Computed values

HSE06 gives Au on Si's site in 3C-SiC (F-43m) (3C polytype, charge 0, spin 3/2, about Td symmetry, nucleus: Si with 4 C at 1.89 Å, 5.34 Å from the atom with the most spin, mean of 12 alike) a net spin on the atom (in its Voronoi cell) of 0.000 electrons.
r2SCAN on HSE06 geometries predicts that Zn on Ge's site in rutile GeO2 (P42/mnm) (charge -1, spin 1/2, about D2h symmetry, nucleus: O with 2 Ge at 1.84 to 1.87 Å and 1 Zn at 1.95 Å, 1.95 Å from the atom with the most spin, mean of 4 alike) (remark: in a test radical the isotropic part was over 25% off the all-electron value) has an isotropic ¹⁷O hyperfine coupling a of -38.4 MHz and an axial ¹⁷O hyperfine coupling b (A∥ = a + 2b) of -26.0 MHz.
r²SCAN predicts that Cu in fcc Rh: grain-boundary diffusion, Σ9 (221)[1-10] symmetric tilt (remark: this method missed its lab check) has an activation energy including any defect formation (along [1-10]) of 1.87 eV, an activation energy including any defect formation (along [11-4]) of 2.17 eV, an activation energy in the easiest direction minus the bulk's of -1.57 eV and an activation energy in the easiest direction minus the bulk's, plus the segregation energy of -1.70 eV.
DD-RSH-CAM predicts that interstitial Ar in As2Se3 (C2/m) (remark: the guest may have taken a host atom's site; this charge state isn't settled) has a distance from the Ar atom to its nearest neighbour, Se (charge +3) of 2.98 Å and a distance from the Ar atom to its nearest neighbour, Se (charge +2) of 2.92 Å.
HSE06-D3(BJ)//r2SCAN+rVV10 predicts that the etch reaction SnF4(s) + 2 HI(g) → SnF2I2(g) + 2 HF(g) of SnF4 (bulk) (I4/mmm) (remark: only r2SCAN+rVV10 has a lab check's verdict) has an overall reaction energy per atom removed of 0.11 eV.
r²SCAN gives an In atom (bonded to 6 O; 2.99 Å from the defect) at interstitial H (charge -1; as a hydroxyl; nearest metals Zn at 2.5 Å, In at 2.6 Å, In at 2.9 Å, In at 2.9 Å and In at 3.0 Å) in In-Zn-O in the amorphous phase (In:Zn at. ratio 5:1) (remark: such values missed their lab check, which had only other elements; a learned potential made the glass; it may ionize in a larger cell; metals trap two of the electrons, and in HSE06 such forms are almost never as stable as charge +1) a quadrupole coupling C_Q of ¹¹⁵In of -234 MHz and a field-gradient asymmetry η of 0.85.
r²SCAN predicts that an Ag atom occupying a Si lattice site (Ag_Si) in quartz (silicon(IV) oxide) (P3221, #154) (total magnetic moment 1 μB for q = -2 and 0 μB for q = -3, metastable configuration at q = -2) (remark: an unsure charge correction; such values missed their lab check) has a relaxation energy (charge -2, from the geometry of charge -3) of 1.45 eV and a relaxation energy (charge -3, from the geometry of charge -2) of 1.21 eV.
rev-vdW-DF2 gives free-standing 2H-WS2 monolayer with Ta at the S site (remark: such values missed their lab check) a transition level above valence band (+1/0) of 0.92 eV, a transition level below conduction band (+1/0) of 0.95 eV, a transition level relative to the vacuum level (+1/0) of -5.01 eV, a transition level above valence band (0/-1) of 2.04 eV, a transition level below conduction band (0/-1) of -0.18 eV and a transition level relative to the vacuum level (0/-1) of -3.89 eV.